Simulation summary

[optB88-vdW] Li2Ti3O7 (space group P21/m), Ta substituting for Ti (site 3 of 3), 1 in 12 (remark: doubtful): net μ_spin per cell = 0.334 Bohr magnetons, largest local magnetic moment (spin contribution) = 0.076 Bohr magnetons
[vdW-DF-cx] MgLa2SiO6 (space group I4/m, no. 87), Mg-site Li (LiMg), 1 in 4 (remark: doubtful): net μ_spin per cell = 0.001 Bohr magnetons, largest local magnetic moment (spin contribution) = 0.000 Bohr magnetons
[r2SCAN+D3(BJ)] HfTi2GeO8 (space group Pmm2, no. 25), Ge-site Bi (BiGe), 1 in 4: net μ_spin per cell = 1 Bohr magnetons, largest local magnetic moment (spin contribution) = 0.149 Bohr magnetons
[r2SCAN+D3(BJ)] CsMgAgS2 (space group Cmme), neutral Mg vacancy, 30-atom cell (remark: doubtful: the moment doesn't fit the electron count, so bands are partly filled on this k-mesh): net μ_spin per cell = 1.667 Bohr magnetons, largest local magnetic moment (spin contribution) = 0.273 Bohr magnetons
[r2SCAN+D3(BJ)-ATM] Mg2CuGaS4 (space group I-42m, no. 121), S-site P (PS), 1 in 16: net μ_spin per cell = 1 Bohr magnetons, largest local magnetic moment (spin contribution) = 0.271 Bohr magnetons
[WC] Cs3MnH5 (space group I4/mcm, no. 140), neutral interstitial Li (Li_i), 36-atom cell: net μ_spin per cell = 19 Bohr magnetons, largest local magnetic moment (spin contribution) = 3.963 Bohr magnetons
[DFT-PBEsol] Al6C3N2 (space group R-3m), S substituting for C (6-fold site), 1 in 12 (remark: doubtful): net μ_spin per cell = 0.444 Bohr magnetons, largest local magnetic moment (spin contribution) = 0.015 Bohr magnetons
[rev-vdW-DF2] LiAuS2 (space group C2/m, no. 12), S-site P (PS), 12.5% P (remark: doubtful: the moment doesn't fit the electron count, so bands are partly filled on this k-mesh): net μ_spin per cell = 0.593 Bohr magnetons, largest local magnetic moment (spin contribution) = 0.165 Bohr magnetons
[DFT-r2SCAN] CdZn3S2Te2 (space group Cm, no. 8), Zn-site Ga (GaZn) (site 6 of 6), 1 in 12 (remark: doubtful: the moment doesn't fit the electron count, so bands are partly filled on this k-mesh): net μ_spin per cell = 0.556 Bohr magnetons, largest local magnetic moment (spin contribution) = 0.157 Bohr magnetons
[HSE12s] Ga2S2Te (space group I41md, no. 109), S-site As (AsS), 1 in 12 (remark: doubtful): net μ_spin per cell = 0.000 Bohr magnetons, largest local magnetic moment (spin contribution) = 0.000 Bohr magnetons
[MVS] Hf6PtSn (space group Pm-3, no. 200), Pt-site Fe (FePt), 1 in 4 (remark: doubtful): net μ_spin per cell = 1.037 Bohr magnetons
[DFT-PBEsol] KYRuH6 (space group F-43m), Ba substituting for K, 1 in 8 (remark: doubtful: the moment doesn't fit the electron count, so bands are partly filled on this k-mesh): net μ_spin per cell = 0.777 Bohr magnetons, largest local magnetic moment (spin contribution) = 0.034 Bohr magnetons
[r2SCAN+rVV10] SrSiO3 (space group Pna21), Sb substituting for Si, 1 in 8: net μ_spin per cell = 1 Bohr magnetons, largest local magnetic moment (spin contribution) = 0.283 Bohr magnetons
[HSE12] MnFe4B2P (space group Fmmm, no. 69), P-site Te (TeP), 1 in 4: net μ_spin per cell = 52.28 Bohr magnetons, largest local magnetic moment (spin contribution) = 3.211 Bohr magnetons
[DD-r2SCANH] stannite Cu2CdSiTe4 (space group I-42m), Hf substituting for Cd, 1 in 4 (remark: doubtful): net μ_spin per cell = 0.000 Bohr magnetons
[DFT-r2SCAN] Ga7As2Sb5 (space group Cm, no. 8), neutral Sb on the Ga site (SbGa) (site 6 of 7), 42-atom cell (remark: doubtful): net μ_spin per cell = 0.125 Bohr magnetons, largest local magnetic moment (spin contribution) = 0.024 Bohr magnetons
[DFT-r2SCAN] hexagonal perovskite Ba5Ta4O15, Ta-site Sn (SnTa) (3-fold site), 1 in 4: net μ_spin per cell = 1 Bohr magnetons, largest local magnetic moment (spin contribution) = 0.332 Bohr magnetons
[DFT-r2SCAN] CsKO2 (space group C2/c, no. 15), K-site Sr (SrK), 1 in 8: net μ_spin per cell = 1 Bohr magnetons, largest local magnetic moment (spin contribution) = 0.034 Bohr magnetons
[r2SCAN+rVV10] wurtz-kesterite Li2CoSnS4, Li-site Na (NaLi) (site 2 of 2), 1 in 8: net μ_spin per cell = 12 Bohr magnetons, largest local magnetic moment (spin contribution) = 2.413 Bohr magnetons
[DFT-r2SCAN] Y3VO6 (space group R-3, no. 148), O-site N (N_O) (site 2 of 2), 1 in 24: net μ_spin per cell = 7 Bohr magnetons, largest local magnetic moment (spin contribution) = 1.671 Bohr magnetons
[DFT (LDA)] Th3P4-type U3Sb4, U-site Zr (ZrU), 1 in 12 (remark: doubtful: the moment doesn't fit the electron count, so bands are partly filled on this k-mesh): net μ_spin per cell = 21.5 Bohr magnetons, largest local magnetic moment (spin contribution) = 1.817 Bohr magnetons
[HISS] USiS (space group P4/nmm, no. 129), neutral interstitial H (H_i), 24-atom cell: net μ_spin per cell = 16.48 Bohr magnetons, largest local magnetic moment (spin contribution) = 1.852 Bohr magnetons
[PBEsol+SOC] Fr2TaSCl5 (space group I4mm, no. 107), Cl-site Se (SeCl) (site 1 of 2), 1 in 20: net μ_spin per cell = 1 Bohr magnetons, largest local magnetic moment (spin contribution) = 0.480 Bohr magnetons, largest orbital moment magnitude on any atom = 0.415 Bohr magnetons
[DFT-PBEsol] Li2Cu2TeO6 (space group C2/m, no. 12), neutral interstitial Xe (Xe_i), 33-atom cell: net μ_spin per cell = 0.000 Bohr magnetons, largest local magnetic moment (spin contribution) = 0.541 Bohr magnetons
[r2SCAN+D3(BJ)-ATM] H-type La2Si2O7, neutral vacancy on the Si sublattice (VSi) (site 1 of 4), 44-atom cell: net μ_spin per cell = 2 Bohr magnetons, largest local magnetic moment (spin contribution) = 0.667 Bohr magnetons
[N12] Y2MnZrS6 (space group R3, no. 146), neutral S self-interstitial (S_i), 30-atom cell: net μ_spin per cell = 15 Bohr magnetons, largest local magnetic moment (spin contribution) = 4.222 Bohr magnetons
[DFT-HSE06] BaCu3O4 (space group Cmmm, no. 65), Cu-site Bi (BiCu) (site 2 of 2), 1 in 12 (remark: doubtful): net μ_spin per cell = 4 Bohr magnetons, largest local magnetic moment (spin contribution) = 0.642 Bohr magnetons
[DFT-r2SCAN] bixbyite Gd2O3, O-site P (PO), 1 in 24: net μ_spin per cell = 113 Bohr magnetons, largest local magnetic moment (spin contribution) = 6.924 Bohr magnetons
[r2SCAN+rVV10] Ta2SnO6 (space group C2/c, no. 15), Sn-site Nb (NbSn), 1 in 4: net μ_spin per cell = 3 Bohr magnetons, largest local magnetic moment (spin contribution) = 1.245 Bohr magnetons
[DFT-PBEsol] ScInF4 (space group C2/c, no. 15), In-site Hg (HgIn), 1 in 6: net μ_spin per cell = 1 Bohr magnetons, largest local magnetic moment (spin contribution) = 0.216 Bohr magnetons
[DFT (LDA)] Cs6Na3Ir3O2Cl16 (space group P-1, no. 2), far pair: net μ_spin per cell = 2 Bohr magnetons, largest local magnetic moment (spin contribution) = 0.514 Bohr magnetons
[r2SCAN+D3(BJ)-ATM] Mg4Zn3O7 (space group Imm2, no. 44), O-site N (NO) (site 4 of 7), 2.86% N: net μ_spin per cell = 1 Bohr magnetons, largest local magnetic moment (spin contribution) = 0.431 Bohr magnetons